Compound  Space group  System  Functional  Remark  Result
Al7P6Sb  Cm, monoclinic  at a pressure of 1 GPa  DFT (PBEsol)  -  orientationally averaged effective hole mass (harmonic average) 0.342 mₑ
YbCo2Ga2  I4/mmm, tetragonal  biaxial ε∥ = -2%, (001) plane  mBEEF  -  DOS near EF (about ±0.2 eV) 0.565 states/eV per atom; E_strained − E_unstrained 8.458 meV per atom; mean in-plane normal stress in the tension-positive convention -2.416 GPa
TaRuP  Pnma  -  r2SCAN meta-GGA  -  mass density 12.39 g/cc; nearest-neighbor distance averaged over all atoms 2.447 Å; a-axis length 6.306 Å; lattice parameter b 3.713 Å; c 7.166 Å; average distance from the Ru site to its 12 nearest neighbors 2.698 Å
AuAlSTe  I2_12_12_1, orthorhombic  -  r2SCAN meta-GGA  doubtful: it includes the strain energy of another functional's geometry  formation energy per atom -0.49 eV atom⁻¹